Computed values

Se migration along the Σ5 (210)[001] symmetric tilt grain boundary in fcc Ag
functional: RPBE
remark: the same calculation in r2SCAN missed its lab check; may depend on the cell's width
solute segregation energy from the preferred site in bulk silver (negative for binding): -0.39 eV